scheelite SrWO4 (space group I41/a), +3% uniaxial strain along [110] / optB88-vdW / energy difference ΔE with respect to the unstrained lattice: 4.018 meV/atom / uniaxial stress σ (positive in tension): 2.753 GPa
trigonal ordered CdBe2Se1.5Te1.5 (space group P3m1), biaxially strained by +0.8% in the (0001) plane / GGA-PBEsol / energy difference ΔE with respect to the unstrained lattice: 0.882 meV/atom / mean biaxial stress (tension positive): 0.838 GPa
tetragonal F5FeRb2 (space group P4/mmm), -1.5% uniaxial strain parallel to [001] / PET-OMat-S (machine-learned potential) / energy difference ΔE with respect to the unstrained lattice: 1.286 meV/atom / uniaxial stress σ (positive in tension): -1.319 GPa
trigonal Pb6SSe4Te (space group P3m1), +2.4% (0001) biaxial strain, out-of-plane dimension fixed / N12 / energy difference ΔE with respect to the unstrained lattice: 8.025 meV/atom / mean biaxial stress (tension positive): 2.035 GPa
Sr2GaP2O8F2 (space group P21/c), +1.5% biaxial strain in the (001) plane, other dimensions held / GGA-PBEsol / energy difference ΔE with respect to the unstrained lattice: 3.285 meV/atom / mean biaxial stress (tension positive): 2.654 GPa
trigonal IKNiO6 (space group P312), +1.2% uniaxial strain parallel to [0001] / DFT-LDA / energy difference ΔE with respect to the unstrained lattice: 0.255 meV/atom / uniaxial stress σ (positive in tension): 0.647 GPa
1T-PdTe2, +3% (10-10) biaxial strain, out-of-plane dimension fixed / PET-OMat-S (machine-learned potential) / energy difference ΔE with respect to the unstrained lattice: 15.55 meV/atom / mean biaxial stress (tension positive): 3.030 GPa
orthorhombic As4Ba3Bi (space group Immm), +2.25% uniaxial strain parallel to [001] / r2SCAN meta-GGA / energy difference ΔE with respect to the unstrained lattice: 2.344 meV/atom / uniaxial stress σ (positive in tension): 1.040 GPa
orthorhombic Ge4PbSi10Sn (space group Amm2), +1.5% (010) biaxial strain, out-of-plane dimension fixed / PET-OMAD-S (machine-learned potential) / energy difference ΔE with respect to the unstrained lattice: 5.145 meV/atom / mean biaxial stress (tension positive): 2.408 GPa
tetragonal AlGa4Ir (space group I4/mcm), biaxially strained by -3.6% in the (001) plane / r2SCAN meta-GGA / energy difference ΔE with respect to the unstrained lattice: 23.20 meV/atom / mean biaxial stress (tension positive): -6.501 GPa
monoclinic ordered Si0.5Ge0.3Sn0.2 (space group Cm), +1.5% uniaxial strain parallel to [001] / GFN1-xTB (tight binding) / energy difference ΔE with respect to the unstrained lattice: 1.910 meV/atom / uniaxial stress σ (positive in tension): 1.675 GPa
La2AgAs2O (space group C2/m), +1.6% uniaxial strain along [001] / MACE-MPA-0+D3(BJ) (machine-learned potential) / energy difference ΔE with respect to the unstrained lattice: 1.125 meV/atom / uniaxial stress σ (positive in tension): 1.053 GPa
monoclinic Cd2Ge3O8 (space group C2/m), +2.4% uniaxial strain parallel to [100] / r2SCAN meta-GGA / energy difference ΔE with respect to the unstrained lattice: 3.014 meV/atom / uniaxial stress σ (positive in tension): 3.727 GPa
cubic Cl6K2Ta (space group Fm-3m), biaxially strained by +0.5% in the (110) plane / SevenNet-l3i5 (machine-learned potential) / energy difference ΔE with respect to the unstrained lattice: 0.083 meV/atom / mean biaxial stress (tension positive): 0.091 GPa
FeAl (space group Pm-3m), +1.6% biaxial strain in the (111) plane / EAM (force field) / energy difference ΔE with respect to the unstrained lattice: 3.677 meV/atom / mean biaxial stress (tension positive): 2.608 GPa
hexagonal AgC2Li (space group P-6m2), biaxially strained by +3% in the (0001) plane / MACE-MPA-0 (machine-learned potential) / energy difference ΔE with respect to the unstrained lattice: 11.14 meV/atom / mean biaxial stress (tension positive): 3.062 GPa
Al2TeS4 (space group C2/m), +1.5% shear strain between [010] and [100] / SevenNet-l3i5+D3(BJ) (machine-learned potential) (remark: doubtful: it relaxed to a cell whose proportions differ from the given one's by over 8%) / energy difference ΔE with respect to the unstrained lattice: 0.139 meV/atom / shear stress τ: 0.131 GPa
rhombohedral CoCu5Pt (space group R3m), biaxially strained by +2.4% in the (0001) plane / GGA-PBEsol (remark: doubtful) / energy difference ΔE with respect to the unstrained lattice: 15.46 meV/atom
gray As, -1% uniaxial strain parallel to [1-100] / rVV10 / energy difference ΔE with respect to the unstrained lattice: 0.643 meV/atom / uniaxial stress σ (positive in tension): -0.824 GPa
ramsdellite O2Ti (space group Pnma), [001] axis strained by +2.4%, remaining dimensions unchanged / r2SCAN+D3(BJ) / energy difference ΔE with respect to the unstrained lattice: 2.230 meV/atom / uniaxial stress σ (positive in tension): 2.649 GPa
orthorhombic AlNZr3 (space group Cmcm), +1.5% uniaxial strain parallel to [001] / MACE-MPA-0 (machine-learned potential) / energy difference ΔE with respect to the unstrained lattice: 2.277 meV/atom / uniaxial stress σ (positive in tension): 2.786 GPa
trigonal Cu2Sb2Th (space group P-3m1), biaxially strained by +0.75% in the (0001) plane / SevenNet-l3i5 (machine-learned potential) / energy difference ΔE with respect to the unstrained lattice: 0.576 meV/atom / mean biaxial stress (tension positive): 0.514 GPa
tetragonal Au3Ca2Ga4Ni (space group P-4m2), biaxially strained by +3.6% in the (100) plane / MACE-MPA-0 (machine-learned potential) / energy difference ΔE with respect to the unstrained lattice: 10.86 meV/atom / mean biaxial stress (tension positive): 2.169 GPa
tetragonal PbSeSnTe (space group P4mm), [001] axis strained by +3%, remaining dimensions unchanged / PET-MAD-S 1.6 (machine-learned potential) / energy difference ΔE with respect to the unstrained lattice: 5.136 meV/atom / uniaxial stress σ (positive in tension): 1.543 GPa